Calculated properties

Crystal	Space group	Functional	Result
BeIr2Ru2Si2	Pnma	DFT (r2SCAN)	compression modulus 271 GPa
CsAsO3	P2_1/c	DFT (r2SCAN)	theoretical density 4.15 g/cc; formation energy ΔEcp relative to the most competing phases -22 meV/atom; cohesion energy 4.09 eV/atom